Computed values

When Be incorporated on the Ga sublattice neighboring Ti incorporated on the Ga sublattice in monoclinic gallium sesquioxide (charge +1, spin 1/2, on the Ga site with 4 O at a mean 1.84 Å and the Ga site with 6 O at a mean 2.00 Å, about Cs symmetry, nucleus: Ga with 4 O at 1.83 to 1.88 Å, 3.35 Å from the atom with the most spin, mean of 2 alike) is calculated with DD-PBE0 on HSE06 geometries (remark: the isotropic part lacks core polarization), the A_iso(⁶⁹Ga) is -3.06 MHz and the dipolar hyperfine coupling T(⁶⁹Ga) (A∥ = A_iso + 2T) is 0.42 MHz.
When one N2 molecule in Nb2O5 with an amorphous structure (at one cell's bottleneck, in a ring of 6 Nb and 6 O atoms, centred 2.14 Å from the nearest atom of the undisturbed glass, closest contact N to O 2.55 Å) is calculated with r2SCAN+rVV10 (remark: a learned potential made the glass; bonds of the glass change), the hop distance over the barrier is 7.0 angstrom, the maximum net displacement of a glass atom in the jump over the barrier is 0.6 angstrom, the E_m of that single hop from its higher-energy site (coarser settings) is 0.84 eV and the energy barrier for that single jump from its lower-energy side at coarser settings is 1.17 eV.
When an O atom (bonded to 1 Ga and 2 Zn; 2.80 Å from the defect) at an O vacancy with one H 2.1 Å away (charge -1; as H on metal; the missing O was bonded to 1 Ga and 2 Zn; the metals nearest to the vacant site are Zn at 1.4 Å, Ga at 1.6 Å, Zn at 2.8 Å, Zn at 3.4 Å and Zn at 3.6 Å) in glassy InGaZnO4 is calculated with DFT (r2SCAN) (remark: such values missed their lab check; a learned potential made the glass; metals trap two of the electrons, and in HSE06 such forms are almost never as stable as charge +1), the ¹⁷O quadrupole coupling constant (C_Q) is -3.91 MHz and the quadrupolar asymmetry is 0.61.
We ran RPBE on r2SCAN geometries on the Mo recoil in MoS2 (moly disulfide) (2H stacking, CN = 6 (S), N = 150 atoms, T = 0 K, lattice from r2SCAN+rVV10, recoil tilted ~3° from [-1010], 38° from the vector to a bonded atom, impact parameter b = 1.5 Å for the S 1.9 Å downrange, E_PKA = 42.8 eV, single run) (remark: not checked against measurements) and found that its trajectory's peak potential energy above that of the defect-free crystal is 32.49 eV.
We ran r2SCAN+rVV10 on the reaction Se-Se + H2S → Se-SH + H-Se of one molecule with one Se-Se bond in amorphous GeSe2 (at one 2.34 Å bond picked for a low transition state, with the attacked Se bonded to 1 Se and 1 Ge, and the leaving Se to 1 Se and 1 Ge at an angle of 102° to the bond) (remark: this method missed its lab check on reaction energies; a learned potential made the glass) and found that its Gibbs energy of reaction Δ_rG (25 °C, all partial pressures 1 bar) is 1.16 eV, its Gibbs energy of reaction Δ_rG (400 °C, all partial pressures 1 bar) is 1.74 eV and its Gibbs energy of reaction Δ_rG (900 °C, all partial pressures 1 bar) is 2.46 eV.
When an In atom (bonded to 6 O; 2.68 Å from the defect) at interstitial H (charge +1; as a hydroxyl; nearest metals In at 2.7 Å, In at 2.8 Å, Zn at 2.8 Å, Zn at 2.8 Å and Ga at 3.1 Å) in amorphous In-Ga-Zn-O (In:Ga:Zn = 2:1:3) is calculated with HSE06 on r2SCAN geometries (remark: such values missed their lab check, which had only other elements; a learned potential made the glass; includes a lasting rearrangement of the glass), the ¹¹⁵In quadrupolar coupling constant C_Q is 78 MHz.
When a Cl atom (in Cl3Zr; bonded to Zr; one of 3 alike) of the adsorbed product of the step O-H* + ZrCl4 → O-ZrCl3* + HCl on OH/H-terminated Ge(100)-(2×1) (one of each per dimer, all OH on the same side of the dimer row) (adsorbed at an areal density of 0.78/nm²) is calculated with HSE06 ΔSCF on r2SCAN+rVV10 geometries (remark: not checked against measurements; the product may have lower forms), the ΔBE(Cl 2p3/2) vs. Cl bonded to Zr in ZrCl4(g) is -3.12 eV.
When the gas-phase dissociation MoCpH(CO) → MoCpH + CO is calculated with CCSD(T)//ωB97X-D3(BJ) (remark: not checked against measurements; some of this molecule's thresholds have a large triples correction; a ground state's spin is unsure), the BDE at 0 K is 1.85 eV.
We ran HSE06 (relaxed in HSE06) on F interstitial in an amorphous Ga-Zn mixed oxide (Ga:Zn = 2:1 by moles of metal) (site where it relaxes to a fluoride ion in charge state -1, d(F–Zn) = 2.01, 2.20 Å, d(F–Ga) = 2.07 Å, E_F = E_CBM, μ_F = ½E(F2)) (remark: a learned potential made the glass; not checked against measurements; one site in one model; includes a lasting rearrangement of the glass) and found that its E_f (q = -1) is -3.54 eV.
When O diffusion in bulk fcc Au is calculated with DFT (r2SCAN) (remark: this method missed its lab check), the energy penalty for substitutional occupancy by O relative to its most stable state there is 0.04 eV and the energy penalty for interstitial occupancy by O relative to its most stable state there is 0.00 eV.
We ran HSE06 ΔSCF on r2SCAN+rVV10 geometries on an F atom (bonded to C of the surface) of reacted ClF3 (split into ClF (with no bond to the surface), CH3F (with CH3 from the slab, with no bond to the surface) and F (on Si)) on (101) face of alpha-cristobalite (SiO2) bearing 4.9 silicon-bonded CH3 groups per square nanometer (adsorbed at an areal density of 0.61/nm²) (remark: not checked against measurements; other products may be lower) and found that its E_B(F 1s) minus mean E_B of the 3 F bonded to Cl in gaseous ClF3 is -1.71 eV.
We ran optB88-vdW//rev-vdW-DF2 on the dissociation of adsorbed WOCl4 into adsorbed WCl4 and O on I-covered, Si-terminated tetragonal WSi2(112) (5.6 I nm⁻²) (supercell area of 1.24 nm²) (remark: the same calculation in rev-vdW-DF2 missed its lab check on clean surfaces' barriers; the layer has a lower arrangement that the search missed; the barrier may be too high, as the path starts above the reactants' lowest state; the surface itself rearranges; the layer rearranges into a higher form than its reference, and a lower one may exist; may include a further rebuilding of the surface; the clean surface was searched harder than the layer; it binds differently on the clean surface) and found that its TS energy shift, covered minus clean surface, gas-referenced is 1.56 eV.
When vanadium incorporated on the C sublattice in Si2CN4 (silicon carbodiimide nitride) [Aea2, no. 41] is calculated with hybrid DFT (HSE06) (remark: a charge may not be stable; the carriers may be the host's own; this method missed its lab check), the lower limit of the stable charge states is -4 e.
When the SiHCl3* → SiHCl2* + Cl* step on PtSi(011) with Si termination, axes b < a < c, and 5.1 F per nm² preadsorbed (supercell area of 1.58 nm²) is calculated with RPBE//rev-vdW-DF2 (remark: the clean surface's value is doubtful), the TS energy shift, covered minus clean surface, gas-referenced is 1.93 eV.
We ran r2SCAN ΔSCF on r2SCAN+rVV10 geometries on a C atom (bonded to H, 2 C and Co; one of 5 alike) of intact adsorbed CoCp(CO)2 on Ir(111), with a quarter layer of O in fcc hollows (2×2) (coverage 0.98 per nm²) (remark: not checked against measurements; at best metastable, as a reacted form is lower; a bond of the surface opens) and found that its core-level C 1s binding-energy shift (relative to C bonded to H, 2 C and Co in gaseous CoCp(CO)2, after adding the adsorbate-free surface's work function) is -1.19 eV and its initial-state part of the C 1s shift (relative to C bonded to H, 2 C and Co in gaseous CoCp(CO)2, after adding the adsorbate-free surface's work function) is 1.34 eV.
When a Ga atom (bonded to 4 O at 1.81 to 1.89 Å) (the 4th highest in coupling of 4 such) in amorphous In-Ga-Zn-O (In:Ga:Zn = 1:4:1) (pristine, quenched model 3) is calculated with DFT (r2SCAN) (remark: such values missed their lab check; a learned potential made the glass; the sign means little, as η is near 1), the C_Q(⁷¹Ga) is -16.7 MHz and the quadrupolar asymmetry is 0.94.
We ran DFT (PBEsol) on the band of the Hf-O stretch of O bonded to two Al and Hf (mixed with the Al-O stretch of O bonded to two Al and Hf; one mode per cell) at the reacting site after the step O-H* + HfI4 → O-HfI3* + HI on hydroxylated α-Al2O3(0001) surface with 15.3 bridging OH groups per nm² (1.4 nm² surface cell) (remark: not checked against measurements; the product may have lower forms) and found that its infrared band strength per cell for out-of-plane polarisation is 100 km/mol.
We ran HSEsol on Sc incorporated on the Hf sublattice neighboring the H interstitial in baddeleyite-type hafnium(IV) oxide (lowest-energy configuration for each charge state) (remark: the pair may not be bound; not checked against measurements) and found that its (0/−2) transition level above the valence band is 4.43 eV, its pressure coefficient of ε(0/-2) − E_V is 25 meV/GPa and its pressure derivative of the (0/-2) level depth below the conduction-band minimum is -14 meV/GPa.
When Br bound to the Al vacancy in CoAl (cobalt monoaluminide) [Pm-3m, no. 221] (8 Co and 6 Al around the Br atom, energy to form the vacancy counted, Br2 gas as the Br source, removed Al placed in a pure Al reservoir) is calculated with DFT (r2SCAN) (remark: not checked against measurements; run without spin, though r2SCAN would give the crystal moments), the heat of solution without zero-point correction is 6.18 eV and the E_sol (with ZPE) is 6.19 eV.
When the homogeneous gas reaction in which RhCl3 and SiH(CH3)3 swap ligands to yield RhHCl2 and SiCl(CH3)3 is calculated with r2SCAN-D4//ωB97X-D3(BJ) (remark: not checked against measurements; a ground state's spin is unsure), the Δ‡H at 298 K (triplet PES, referenced to separated reactants) is -103.6 kJ/mol.
We ran binary-encounter-Bethe (BEB) theory on G0W0 levels//ωB97X-D3(BJ) on gaseous SnCl2 (name: tin dichloride) (remark: not checked against measurements) and found that its total electron impact ionisation cross-section at 100 eV is 10.5 Å², its total electron impact ionisation cross-section at 200 eV is 7.79 Å², its total electron impact ionisation cross-section at 500 eV is 4.33 Å² and its total electron impact ionisation cross-section at 1000 eV is 2.57 Å².
We ran PBEsol on r2SCAN geometries on Si impurity in Hf (hafnium metal) [P6_3/mmc, no. 194] (remark: the same calculation in r2SCAN missed its lab check) and found that its Q_int (equilibrium, from the most stable site) is 2.52 eV.
When O/Ta(110) with 9.8 O atoms nm⁻² adsorbed on the originally clean surface (0.92 nm² supercell) is calculated with r2SCAN+rVV10, the mean Bader charge of added O bonded to 3 Ta is -1.24 e and the average O-Ta distance for added O with 3 bonded Ta neighbors is 2.051 angstrom.
We ran r2SCAN on HSE06 geometries on Ge incorporated on the Zr sublattice neighboring Hf incorporated on the Zr sublattice in monoclinic zirconium(IV) oxide (charge -1, spin 1/2, about C1 symmetry, nucleus: O with 1 Ge at 1.84 Å and 2 Zr at 2.10 to 2.18 Å, 1.84 Å from the atom with the most spin) (remark: this charge is never the stable one; in a test radical the isotropic part was over 25% off the all-electron value) and found that its ¹⁷O Fermi contact term is -63.1 MHz and its uniaxial hyperfine constant b of the oxygen-17 nucleus (A∥ = a + 2b) is -12.8 MHz.